crystal, symmetry, case, functional, remark, result
amorphous 2:1:1 indium-gallium-zinc oxide, -, "O atom (bonded to 1 In and 2 Ga at 1.82 to 2.13 Å), defect-free, quenched sample 1", HSE06 on r2SCAN geometries, such values missed their lab check; a learned potential made the glass, ¹⁷O quadrupole coupling constant (C_Q) 3.70 MHz
bare Cu(111) slab, -, "C atom (bonded to H and 2 C; one of 5 alike) of intact adsorbed PhSH, coverage 1.14 per nm²", PBEsol ΔSCF on r2SCAN+rVV10 geometries, "its lab check passed, but had no case like this", binding energy Eb of the carbon 1s level with respect to the Fermi energy after calibration to one experimental line 284.53 eV
non-crystalline Si3N4 with 4.3 surface NH2 and 4.3 surface NH per square nanometer, -, "reaction NH2* + EtOH → OEt* + NH3 (EtOH = ethanol), 1.16 nm² cell", r2SCAN+rVV10, one patch of a glass that a learned potential made; the slab has a lower form, H–N separation at the saddle point for the bond that forms 1.11 Å; Si–O separation at the saddle point for the bond that forms 2.59 Å; O–H separation at the saddle point for the bond that breaks 1.48 Å; lower limit of the transition-state imaginary frequency 187 cm^-1
extra Tl atom in organosilicate glass (SiCOH) with CH2 as a quarter of its bridges, -, mean over cells' lowest sites, PBEsol on r2SCAN geometries, not checked against measurements; the glass is a bond-switching model, (+1/0) thermodynamic transition level above the valence band edge 3.66 eV
(110)-oriented CoSi2 surface, -, "fluorite structure, unreconstructed, terrace ending in a whole Si-Co-Si layer, vicinal to (111), third lowest-energy edge termination in PBEsol at midway chemical potentials, whose least coordinated atom is Co with 4 neighbours, with 1 fewer Si atom per period than the crystal and its terraces would have", r2SCAN+rVV10 on rescaled PBEsol geometries, not checked against measurements, electron work function 4.51 eV
gaseous IrH2, -, name: iridium dihydride, CCSD(T)//ωB97X-D3(BJ), not checked against measurements, VIE 8.83 eV; adiabatic ionization potential 8.78 eV; vertical EA 1.06 eV
CH2OH(ads) → HCHO(ads) + H(ads) on IrAl(110) with mixed Al/Ir termination, -, -, optB88-vdW//rev-vdW-DF2, not checked against measurements, energy of reaction with all species adsorbed separately -0.34 eV
wurtzite GaN, P63mc, "interstitial O, charge -1, spin 1/2, about Cs symmetry, nucleus: O with 3 Ga at 1.80 to 2.11 Å, part of the defect, 2.1 Å from the atom with the most spin", HSE06, this charge is never the stable one, principal component of A(¹⁷O) with the smallest absolute value -39.5 MHz; principal component of A(¹⁷O) with the second-largest magnitude -39.5 MHz; oxygen-17 hyperfine interaction tensor eigenvalue farthest from zero -176 MHz; core-polarisation term of the isotropic ¹⁷O HFCC 38.9 MHz
Co, P63/mmc, "interstitial hydrogen at the prism-plane ⟨a⟩-type edge dislocation, Burgers vector 1/3⟨11-20⟩, line along [0001], glide plane (1-100), one defect per 8.2 Å of line", r2SCAN on RPBE geometries, this method missed its lab check in other metals; this method wrongly puts fcc cobalt below hcp, dislocation binding energy Eb (Eb > 0 means attraction) 0.10 eV
the reaction CCHCH2CCCH2CHC* + O* → CCHCH2CCCHCHC* + OH* on Rh(211), -, -, optB88-vdW//rev-vdW-DF2, not checked against measurements, energy of reaction with all species adsorbed separately -0.61 eV
"Si(111), with one H on each top Si atom, then modified (added HCl: 0.9 per nm²)", -, "recoil ejection of SiCl from the surface, kick along the outward normal to the group SiCl as a whole, which has 3 Si-Si bonds to the surface and whose Si lies 2.24 Å below the highest atom, 1.15 nm² cell at 0 K, one trajectory after a recoil of 9.623 eV", r2SCAN molecular dynamics, -, magnetization integrated over the atomic spheres of the SiCl at 9.68 fs 0.00 μ_B; magnetization integrated over the atomic spheres of the SiCl at 20.16 fs 0.00 μ_B; magnetization integrated over the atomic spheres of the SiCl at 33.91 fs 0.00 μ_B; magnetization integrated over the atomic spheres of the SiCl at 49.29 fs 0.17 μ_B; magnetization integrated over the atomic spheres of the SiCl at 69.09 fs 0.12 μ_B; magnetization integrated over the atomic spheres of the SiCl at 93.29 fs 0.24 μ_B
isolated neutral N–Y diatomic system, -, lowest electronic state found, scalar-relativistic r2SCAN, -, energy gap between the two lowest electronic configurations found at 0.3 Å 0.45 eV; energy gap between the two lowest electronic configurations found at 0.35 Å 0.25 eV; energy gap between the two lowest electronic configurations found at 0.45 Å 0.97 eV; energy gap between the two lowest electronic configurations found at 0.5 Å 0.89 eV; energy gap between the two lowest electronic configurations found at 0.6 Å 0.97 eV; energy gap between the two lowest electronic configurations found at 0.7 Å 0.55 eV
"a-InGaZnO4 (low density, 4.75 g/cc)", -, "Zn atom (bonded to 4 O at 1.91 to 1.99 Å), defect-free, quenched sample 6", LAK on r2SCAN geometries, "such values missed their lab check; a learned potential made the glass; the sign means little, as η is near 1", ⁶⁷Zn quadrupolar coupling constant C_Q 18.8 MHz
dissociation of adsorbed cyclo[CCHCH(O)CHCH] into cyclo[CCCH(O)CHCH]* and H* on Ir(211), -, -, optB88-vdW//rev-vdW-DF2, the same calculation in rev-vdW-DF2 missed its lab check, Ea from the adsorbed reactant 0.84 eV
amorphous SiO2 with 4.1 OH per 100 Å² of surface, -, "reaction Ru(PhEt)(Et-chd) → Ru(PhEt)* + Et-chd (Ru(PhEt)(Et-chd) = (1-ethyl-1,4-cyclohexadiene)(ethylbenzene)ruthenium) at a full inhibitor layer of acetic acid (bound by AcOH + OH* → C2H3O2* + H2O; 3.4 per nm²), 1.45 nm² cell", optB88-vdW//r2SCAN+rVV10, not checked against measurements; one patch of a glass that a learned potential made; the slab has a lower form, reaction energy between isolated reactants and isolated products 1.97 eV
gaseous PtO(OH)2, -, name: dihydroxooxoplatinum, binary-encounter-Bethe (BEB) theory on Hartree-Fock orbitals with an ωB97M-V threshold, not checked against measurements; Hartree-Fock's electronic state may differ from DFT's, electron collisional ionisation rate coefficient in a Maxwellian plasma with kT_e = 2 eV 1.3e-16 m³/s; electron collisional ionisation rate coefficient in a Maxwellian plasma with kT_e = 3 eV 1.2e-15 m³/s; electron collisional ionisation rate coefficient in a Maxwellian plasma with kT_e = 5 eV 8.7e-15 m³/s; electron collisional ionisation rate coefficient in a Maxwellian plasma with kT_e = 10 eV 5.2e-14 m³/s
reaction Hf(N(CH3)2)2(NH)* → Hf(N(CH3)2)(NH)* + N(CH3)2* on Hf/N-terminated HfN(100), -, -, rev-vdW-DF2, this method puts whole depositions too far uphill; the program warned about an electronic state, energy of reaction with all species adsorbed separately 0.52 eV
Pd5AgP, P4/mmm, -, r2SCAN, not checked against measurements, ballistic conductance per unit area across the (001) plane 0.579 ×10¹⁵ S/m²; ballistic conductance per unit area across the (100) plane 0.557 ×10¹⁵ S/m²; ballistic conductance per unit area across the (110) plane 0.594 ×10¹⁵ S/m²; ballistic conductance per unit area across the (101) plane 0.573 ×10¹⁵ S/m²; ballistic conductance per unit area across the (111) plane 0.585 ×10¹⁵ S/m²; orientation-averaged ballistic conductance per unit area 0.576 ×10¹⁵ S/m²
hydroxyl-covered wurtzite-type ZnO(0001) with 5.6 bridged OH groups per nm², -, "band of the O-H stretch of OH bonded to Mo and Zn (one mode per cell) at the reacting site after the step O-H* + MoO2Cl2 → O-MoO2Cl* + HCl, 1.1 nm² cell", rev-vdW-DF2, not checked against measurements; the slab has an unscreened polarization field; the product may have lower forms, IR intensity per cell with the field normal to the surface 0.2 km/mol
Au, Fm-3m, substitutional manganese, PBEsol + defect scattering theory, the functionals differ widely, residual resistivity per atomic percent in the dilute limit 3.21 μΩ cm per at.%
reaction Ru(C6H6)(tmm)(g) + 11/2 O2(g) → Ru(s) + C6H6(g) + 4 CO2(g) + 3 H2O(g), -, tmm: trimethylenemethane, CCSD(T) with measured sublimation enthalpies, -, reaction enthalpy at 298 K -26.07 eV
"OH-covered monoclinic HfO2(-111) (2.3 terminal OH nm⁻², 2.3 bridging OH nm⁻²)", -, "band of the C-C stretch of CH bonded to two C (the 2nd highest in wavenumber of 3 such; one mode per cell) at the reacting site after the step OH* + aniline → NHPh* + H2O, 1.3 nm² cell", r2SCAN+rVV10, not checked against measurements; the product may have lower forms, IR intensity per cell with the field normal to the surface 0.1 km/mol
gaseous WCl(OH), -, name: chloro(hydroxo)tungsten, r2SCAN-D4//ωB97X-D3(BJ), not checked against measurements, vertical detachment energy (VDE) of the anion 1.30 eV
isolated slab with 8 metal-atom layers built from bulk P42/nmc Hf0.5Zr0.5O2 in the (112) orientation, -, "indexed on a 3.6 × 3.6 × 5.2 Å cell, Hf and Zr in alternate planes, with 1 × (O replaced by NH) on each face per 37 Å² cell", HSE06 on r2SCAN+rVV10 geometries, this method missed its lab check; it may have no barrier to the lower form; sensitive to the arrangement of H; only metastable; the k-mesh can miss a band edge, ionisation potential from the bulk valence band maximum at the higher-vacuum-level face 7.90 eV; IE from the bulk valence band edge (lower-E_vac face) 7.16 eV